| Compound | Case | Method | Remark | Result |
|---|---|---|---|---|
| gas-phase reaction CF3I → CF3 + I | - | CCSD(T)//PBE0-D3(BJ) | - | enthalpy of bond dissociation at 298 K 220.4 kJ mol⁻¹ |
| fcc Ir Σ3(112)[1-10] symmetrical tilt grain boundary with Si solute | one solute atom per 0.72 nm² | DFT (PBEsol) | only its sign in r2SCAN was checked against measurements | Rice-Wang change in cleavage work per impurity atom (negative when embrittling), impurity left in place on cleavage -0.52 eV |
| single Mo adatom on the W(110) surface alloy with 25 at.% Sn in the outermost layer | - | transition-state theory on PBEsol with r2SCAN+rVV10's prefactor | not checked against measurements; the added element's arrangement is assumed | adatom hop rate per path along the easy diffusion direction at 25 °C 2.6e-20 s⁻¹; adatom hop rate per path along the easy diffusion direction at 100 °C 7.7e-14 s⁻¹; adatom hop rate per path along the easy diffusion direction at 250 °C 1.8e-06 s⁻¹; adatom hop rate per path along the easy diffusion direction at 400 °C 0.022 s⁻¹ |
| the reaction 1/2 [RhCl(PF3)2]2(g) → Rh(s) + 2 PF3(g) + 1/2 Cl2(g) | - | optB88-vdW//rev-vdW-DF2 | this method missed its lab check, putting depositions too far uphill | E_elec(products) − E_elec(reactants) 1.97 eV; reaction Gibbs energy at 200 °C with all gaseous species at partial pressures of 1 bar 0.31 eV; reaction Gibbs energy at 300 °C with all gaseous species at partial pressures of 1 bar 0.00 eV; reaction Gibbs energy at 400 °C with all gaseous species at partial pressures of 1 bar -0.30 eV |
| TiO2/GeO2 superlattice (rutile phase, (001) stacking) | 7 and 1 cation planes in turn, stress-free, space group C2/m, the ideal rutile cell's axes a ≤ b | r2SCAN+rVV10 | not checked against measurements | cell length a 4.564 Å; b 4.564 Å; cell parameter along the c axis 2.944 Å; volume per formula unit 30.66 Å^3; maximum deviation from 90° of the angles between lattice vectors 0.1 ° |
| non-crystalline Na2Si2O5 | reaction Si-O + H2O → Si-OH + H-O of one molecule with one Si-O bond, at one 1.57 Å bond picked for a low transition state, with the attacked Si bonded to 4 O, and the leaving O to 1 Si and 3 Na at angles of 92°, 100° and 147° to the bond | PBE0-D3(BJ) on r2SCAN+rVV10 geometries | barely checked against measurements; a learned potential made the glass; other bonds change too; probably about 0.2 eV too low, to judge by coupled cluster on molecules; the search is unsure in glasses with a metal; includes the molecule's move from another atom, where it may react more easily; the attacked bond doesn't fully break | Ea (from the molecule's lowest state next to the bond) 0.72 eV |
| peroxide defect formed by hole self-trapping (charge state +2) in amorphous In-Ga-Zn-O (In:Ga:Zn = 2:1:1) | on atoms within a few Å of an O site at the top of the valence band, originally bonded to Ga at 1.94 Å, Zn at 1.95 Å, In at 2.06 Å | HISS | a learned potential made the glass; not checked against measurements, and a related check on crystals missed; one site in one model | transition level (0/2+) below Ec 1.82 eV; transition level (0/2+) above Ev 1.55 eV |
| fluorinated MgO(111), with 13.1 bridging F per nm² | O atom (bonded to O and 3 Mg of the surface) of adsorbed atomic O, coverage 1.09 per nm² | r2SCAN ΔSCF on r2SCAN+rVV10 geometries | its lab check passed, but had no case like this; a bond of the surface opens | O 1s core ionization energy (relative to the vacuum level of the surface with no adsorbate, calibrated using one experimental peak) 538.69 eV; EB(O 1s) − EB(substrate O 1s) 2.00 eV; O 1s initial-state shift vs. the substrate line 1.72 eV; final-state (screening) contribution to the O 1s binding energy shift from the substrate line 0.28 eV |